First-principles data

We ran optB88-vdW//r2SCAN+rVV10 on the reaction N-H* + WF6 → N-WF5* + HF at a full inhibitor layer of acetic acid (bound by AcOH + NH2* → C2H3O2* + NH3; 4.3 per nm²), less one molecule per cell, on amorphous Si3N4, surface groups: 4.3 NH2/nm² + 4.3 NH/nm² (lateral cell area: 1.16 nm²) (remark: not checked against measurements; its edge-sharing tetrahedra may be unusually reactive; one patch of a glass that a learned potential made; the slab has a lower form) and found that its transition-state energy (relative to the separated reactants) is 0.50 eV, its activation barrier (from the adsorbed state) is 1.22 eV, its shift of the transition-state energy by the inhibitor (inhibited less uninhibited surface, each at its best site) is 0.99 eV, its reaction energy (from the separated reactants to the adsorbed products) is -0.91 eV and its reaction energy (from the separated reactants to the separated products) is -0.24 eV.
We ran optB88-vdW//r2SCAN+rVV10 on the reaction [C5H4N]* + Ru(tmm)(CO)3 → [C5H4N]Ru(tmm)(CO)2* + CO (Ru(tmm)(CO)3 = tricarbonyl(trimethylenemethane)ruthenium) at a full inhibitor layer of pyridine (bound by pyridine → C5H4N* + ½ H2; 4.7 per nm²), less one molecule per cell, on bare Cu(111) (1.48 nm² cell) (remark: not checked against measurements; from a constrained structure, not a true saddle) and found that its transition-state energy (relative to the separated reactants) is 2.46 eV and its activation barrier (from the adsorbed state) is 3.20 eV.
When the reaction O-H* + Ru(EtCp)(dmpd) → O-Ru(EtCp)* + Hdmpd (Ru(EtCp)(dmpd) = (2,4-dimethylpentadienyl)(ethylcyclopentadienyl)ruthenium) at a full inhibitor layer of butylphosphonic acid (bound by BuPO3H2 + OH* → PC4H10O3* + H2O; 0.7 per nm²) on methylated amorphous SiO2 (a model of SiOCH), with 2.8 Si-CH3 and 1.4 OH per nm² (1.45 nm² cell) is calculated with optB88-vdW//r2SCAN+rVV10 (remark: not checked against measurements; one patch of a glass that a learned potential made; the slab may have a lower form; the top may be a constrained point on the way into the layer), the transition-state energy (relative to the separated reactants) is 1.02 eV and the shift of the transition-state energy by the inhibitor (inhibited less uninhibited surface, each at its best site) is 0.90 eV.
When the reaction [C6H6N]* + HfI4 → I* + [C6H6N]HfI3 at a full inhibitor layer of aniline (bound by aniline + OH* → C6H6N* + H2O; 4.2 per nm²) on OH-terminated amorphous HfO2 (6.7 OH nm⁻²) (lateral cell area: 1.19 nm²) is calculated with ωB97M-V//r2SCAN+rVV10 (remark: not checked against measurements; from a constrained structure, not a true saddle; one patch of a glass that a learned potential made), the transition-state energy (relative to the separated reactants) is 0.31 eV and the activation barrier (from the adsorbed state) is 1.02 eV.